Computed values

Calculations on PdBiSe (P213, cubic) with MACE-MPA-0 (machine-learned potential) yield an E_form of -0.39 eV atom⁻¹.